Computed values

We ran r²SCAN+rVV10 on ordered WOI0.5Br1.5 (P1, No. 1) and found that its density of states within about 0.2 eV of the Fermi level is 0.269 states/eV per atom. When TaHfS3Se (P3m1) (on the lattice of VHfS3Se) is calculated with DFT (LDA), the density of states within about 0.2 eV of the Fermi level is 0.410 states/eV per atom. We ran DFT-r2SCAN on CmNi2 (Fd-3m) and found that its density of states within about 0.2 eV of the Fermi level is 0.447 states/eV per atom and its largest spin moment on one atom is 6.697 μB. When NbW3 (Immm, No. 71) is calculated with LAK, the density of states within about 0.2 eV of the Fermi level is 0.364 states/eV per atom and the energy relative to the Fm-3m structure is 4.82 meV/atom. When NiAl2 (Fm-3m) is calculated with DFT-HSE06, the density of states within about 0.2 eV of the Fermi level is 0.342 states/eV per atom and the mean Fermi velocity is 11.43 10⁵ m/s. When AgTaWMo (Cmm2, No. 35) is calculated with SG4, the density of states within about 0.2 eV of the Fermi level is 0.773 states/eV per atom, the mean Fermi velocity is 4.544 10⁵ m/s, the Drude plasma energy (mean over directions) is 6.064 eV and the resistivity times mean free path, ρλ (mean over directions) is 7.937 10⁻¹⁶ Ω m². We ran DFT (LDA) on Ti2Nb3 (R-3m, No. 166) and found that its density of states within about 0.2 eV of the Fermi level is 1.518 states/eV per atom. We ran DFT-r2SCAN on Ba2CuO3 (Immm) and found that its density of states within about 0.2 eV of the Fermi level is 0.114 states/eV per atom.